Calculated properties

1. MoF₅ + N₂H₄ → Mo(NH₂NH)F₄ + HF (gas-phase protonolysis): PBE0-D3(BJ)//ωB97X-D3(BJ) (remark: the same calculation in ωB97M-V missed its lab check on transition metals' reaction enthalpies) ΔH_r(T = 298 K) -46.6 kJ mol⁻¹
2. bimolecular gas-phase abstraction step O + Ti(CH₃)Cl₃ → Ti(CH₂)Cl₃ + OH: r2SCAN-D4//ωB97X-D3(BJ) (remark: the same calculation in ωB97M-V missed its lab check on transition metals' reaction enthalpies) ΔH_r(T = 298 K) -36.9 kJ mol⁻¹
3. gas-phase protolysis TaH3Cp2 + HBr → TaH3CpBr + CpH: PBE0-D3(BJ)//ωB97X-D3(BJ) (remark: the same calculation in ωB97M-V missed its lab check on transition metals' reaction enthalpies) ΔH_r(T = 298 K) 69.3 kJ mol⁻¹
4. gas-phase reaction SiH[N(CH₃)₂]3 + SiH₂Cl₂ → SiCl[N(CH₃)₂]3 + SiH₃Cl: PBE0-D3(BJ)//ωB97X-D3(BJ) (remark: not checked against measurements) ΔH_r(T = 298 K) -25.0 kJ mol⁻¹
5. the gas-phase reaction HfCpCl3 + B(OH)(OSiH3)2 → Hf(OB(OSiH3)2)Cl3 + CpH, second reactant: a molecular model of boron's hydroxyl; surface modeled: silica: CCSD(T)//ωB97X-D3(BJ) (remark: not checked against measurements; the new group bends back onto the metal, which a surface may not allow) ΔH_r(T = 298 K) 14.4 kJ mol⁻¹
6. GaH₂(CH₃) + H₂ → GaH₃ + CH₄ (gas-phase protonolysis): PW6B95-D3(BJ)//ωB97X-D3(BJ) ΔH_r(T = 298 K) -25.8 kJ mol⁻¹
7. SiH₂ClOCH₃ + CH₃OH → SiH₂(OCH₃)₂ + HCl (gas-phase protonolysis): r2SCAN-D4//ωB97X-D3(BJ) ΔH_r(T = 298 K) -7.0 kJ mol⁻¹
8. gas-phase ligand exchange via proton transfer IrCl₃ + (CH₃)₂NNH₂ → Ir(CH₃N(CH₃)NH)Cl₂ + HCl: ωB97M-V//ωB97X-D3(BJ) (remark: this method missed its lab check on transition metals' reaction enthalpies; strong spin-orbit coupling is left out) ΔH_r(T = 298 K) -95.3 kJ mol⁻¹, ΔG_r at 1 bar and 100 °C -76.5 kJ mol⁻¹, ΔG_r at 1 bar and 200 °C -71.4 kJ mol⁻¹, ΔG_r at 1 bar and 300 °C -66.6 kJ mol⁻¹, ΔG_r at 1 bar and 400 °C -61.8 kJ mol⁻¹
9. gas-phase oxidative addition Ir(EtCp)(CO) + HCl → IrH(EtCp)Cl(CO): r2SCAN-D4//ωB97X-D3(BJ) (remark: the same calculation in ωB97M-V missed its lab check on transition metals' reaction enthalpies; strong spin-orbit coupling is left out) ΔH_r(T = 298 K) -240.2 kJ mol⁻¹
10. gas-phase ligand-exchange reaction BCl(CH₃)₂ + Al(CH₃)₃ → B(CH₃)₃ + Al(CH₃)₂Cl: r2SCAN-D4//ωB97X-D3(BJ) (remark: not checked against measurements) ΔH_r(T = 298 K) -77.1 kJ mol⁻¹
11. the gas-phase protolysis SiCl(CH3)3 + CH3SH → Si(CH3)3(SCH3) + HCl: PBE0-D3(BJ)//ωB97X-D3(BJ) ΔH_r(T = 298 K) 46.1 kJ mol⁻¹
12. CH₄ oxidative addition at the (acac)Ir fragment to form (acac)IrH(CH₃) in the gas phase, acac: acetylacetonate: ωB97M-V//ωB97X-D3(BJ) (remark: this method missed its lab check on transition metals' reaction enthalpies) ΔH_r(T = 298 K) -141.7 kJ mol⁻¹, ΔG_r at 1 bar and 100 °C -92.5 kJ mol⁻¹, ΔG_r at 1 bar and 200 °C -79.1 kJ mol⁻¹, ΔG_r at 1 bar and 300 °C -66.0 kJ mol⁻¹, ΔG_r at 1 bar and 400 °C -53.1 kJ mol⁻¹
13. the gas-phase protolysis SiClI3 + HI → SiI4 + HCl: PW6B95-D3(BJ)//ωB97X-D3(BJ) ΔH_r(T = 298 K) 9.7 kJ mol⁻¹
14. the gas-phase reaction Hf(CH3O)(MeCp)2(CH3) + cyclo[OSiH2OSiH2OSiH2] → Hf(OSiH2OSiH2OSiH2(cyclo[C(CH3)CHCHCHCH]))(CH3O)(MeCp)(CH3), second reactant: a molecular model of a siloxane ring of three Si; surface modeled: silica: ωB97M-V//ωB97X-D3(BJ) (remark: not checked against measurements) ΔH_r(T = 298 K) 41.6 kJ mol⁻¹, ΔG_r at 1 bar and 100 °C 99.2 kJ mol⁻¹, ΔG_r at 1 bar and 200 °C 116.3 kJ mol⁻¹, ΔG_r at 1 bar and 300 °C 133.5 kJ mol⁻¹, ΔG_r at 1 bar and 400 °C 150.7 kJ mol⁻¹
15. gas-phase reaction of RhCl(CO)₂ with GeH₄ giving the oxidative-addition product RhH(GeH₃)Cl(CO)₂: r2SCAN-D4//ωB97X-D3(BJ) (remark: the same calculation in ωB97M-V missed its lab check on transition metals' reaction enthalpies) ΔH_r(T = 298 K) -75.2 kJ mol⁻¹
16. BCl₃ + (CH₃)₃CNH₂ → BCl₂NHC(CH₃)₃ + HCl (gas-phase protonolysis): r2SCAN-D4//ωB97X-D3(BJ) ΔH_r(T = 298 K) -51.5 kJ mol⁻¹
17. gas-phase oxidative addition CuCp + CH3CH2I → Cu(C2H5)CpI: PBE0-D3(BJ)//ωB97X-D3(BJ) (remark: the same calculation in ωB97M-V missed its lab check on transition metals' reaction enthalpies; a species has a lower, rearranged form) ΔH_r(T = 298 K) -106.8 kJ mol⁻¹
18. gas-phase ligand-exchange reaction Si(CH₃)(OCH₃)₃ + Al(CH₃)₃ → Si(CH₃)₂(OCH₃)₂ + Al(CH₃O)(CH₃)₂: ωB97M-V//ωB97X-D3(BJ) (remark: not checked against measurements) ΔH_r(T = 298 K) -29.5 kJ mol⁻¹, ΔG_r at 1 bar and 100 °C -29.8 kJ mol⁻¹, ΔG_r at 1 bar and 200 °C -30.6 kJ mol⁻¹, ΔG_r at 1 bar and 300 °C -31.5 kJ mol⁻¹, ΔG_r at 1 bar and 400 °C -32.5 kJ mol⁻¹
19. GeH₂F₂ + HF → GeHF₃ + H₂ (gas-phase protonolysis): PBE0-D3(BJ)//ωB97X-D3(BJ) ΔH_r(T = 298 K) -51.8 kJ mol⁻¹
20. InFI₂ + HI → InI₃ + HF (gas-phase protonolysis): r2SCAN-D4//ωB97X-D3(BJ) ΔH_r(T = 298 K) -73.8 kJ mol⁻¹
21. the gas-phase abstraction Rh(MeCp)(chd) + CH3 → Rh(cyclo[CH2CHCHCHCHCH])(MeCp) + CH4, chd: 1,3-cyclohexadiene: ωB97M-V//ωB97X-D3(BJ) (remark: this method missed its lab check on transition metals' reaction enthalpies) ΔH_r(T = 298 K) -100.5 kJ mol⁻¹, ΔG_r at 1 bar and 100 °C -102.4 kJ mol⁻¹, ΔG_r at 1 bar and 200 °C -102.6 kJ mol⁻¹, ΔG_r at 1 bar and 300 °C -102.7 kJ mol⁻¹, ΔG_r at 1 bar and 400 °C -102.7 kJ mol⁻¹
22. gas-phase ligand exchange between Si(CH₃)₃(N(CH₃)₂) and SiCl(CH₃)₃ to give SiCl(CH₃)₂(N(CH₃)₂) and Si(CH₃)₄: PBE0-D3(BJ)//ωB97X-D3(BJ) (remark: not checked against measurements) ΔH_r(T = 298 K) -8.7 kJ mol⁻¹
23. the gas-phase reaction Ru(dmbd)(CO)2 + Si(CH3)(OSiH3)3 → Ru(Si(OSiH3)3)(dmbd)(CH3)(CO)2, second reactant: a molecular model of a methyl; surface modeled: a low-k organosilicate; dmbd: 2,3-dimethylbutadiene: r2SCAN-D4//ωB97X-D3(BJ) (remark: not checked against measurements; the pair has a much lower bound form, so the molecule may stay on the site instead) ΔH_r(T = 298 K) -3.7 kJ mol⁻¹
24. the gas-phase ligand exchange TaH(CH3)2Cl2 + AlH3 → TaH2(CH3)Cl2 + AlH2(CH3): PW6B95-D3(BJ)//ωB97X-D3(BJ) (remark: not checked against measurements) ΔH_r(T = 298 K) 4.3 kJ mol⁻¹
25. gas-phase protolysis TaH3Cp2 + HI → TaH2Cp2I + H2: ωB97M-V//ωB97X-D3(BJ) (remark: this method missed its lab check on transition metals' reaction enthalpies) ΔH_r(T = 298 K) -94.2 kJ mol⁻¹, ΔG_r at 1 bar and 100 °C -81.5 kJ mol⁻¹, ΔG_r at 1 bar and 200 °C -77.9 kJ mol⁻¹, ΔG_r at 1 bar and 300 °C -74.5 kJ mol⁻¹, ΔG_r at 1 bar and 400 °C -71.1 kJ mol⁻¹
26. TaF₅ + CH₃SH → Ta(CH₃S)F₄ + HF (gas-phase protonolysis): PBE0-D3(BJ)//ωB97X-D3(BJ) (remark: the same calculation in ωB97M-V missed its lab check on transition metals' reaction enthalpies) ΔH_r(T = 298 K) 56.0 kJ mol⁻¹
27. Pt(CH₃)Cl(CO)₂ + HCl → PtCl₂(CO)₂ + CH₄ (gas-phase protonolysis): PW6B95-D3(BJ)//ωB97X-D3(BJ) (remark: the same calculation in ωB97M-V missed its lab check on transition metals' reaction enthalpies) ΔH_r(T = 298 K) -70.7 kJ mol⁻¹
28. gas-phase ligand-exchange reaction WH₃(O)Cl + SiH₄ → WH₄(O) + SiH₃Cl: ωB97M-V//ωB97X-D3(BJ) (remark: not checked against measurements) ΔH_r(T = 298 K) 104.9 kJ mol⁻¹, ΔG_r at 1 bar and 100 °C 98.5 kJ mol⁻¹, ΔG_r at 1 bar and 200 °C 96.7 kJ mol⁻¹, ΔG_r at 1 bar and 300 °C 95.0 kJ mol⁻¹, ΔG_r at 1 bar and 400 °C 93.2 kJ mol⁻¹
29. silylation channel of the gas-phase YCl₃ + SiHCl₃ reaction leading to Y(SiCl₃)Cl₂ + HCl: PBE0-D3(BJ)//ωB97X-D3(BJ) (remark: not checked against measurements; a species has a lower isomer; an atom bridges the metal and another atom in the product) ΔH_r(T = 298 K) 141.0 kJ mol⁻¹
30. gas-phase reaction CF2C(OH)CHC(CF3)OH → CF2CCHC(CF3)O + H2O: ωB97M(2)//PBE0-D3(BJ) (remark: not checked against measurements) ΔH_r(T = 298 K) 115.7 kJ mol⁻¹
31. oxidative-addition channel of the gas-phase Ir(acac)(CO)₂ + NH₃ reaction leading to IrH(acac)(NH₂)(CO)₂, acac: acetylacetonate: PBE0-D3(BJ)//ωB97X-D3(BJ) (remark: the same calculation in ωB97M-V missed its lab check on transition metals' reaction enthalpies) ΔH_r(T = 298 K) 59.5 kJ mol⁻¹
32. Ni(NH₂)Cl + NH₃ → Ni(NH₂)₂ + HCl (gas-phase protonolysis): CCSD(T)//ωB97X-D3(BJ) (remark: the same calculation in ωB97M-V missed its lab check on transition metals' reaction enthalpies; a large T1 diagnostic) ΔH_r(T = 298 K) 97.8 kJ mol⁻¹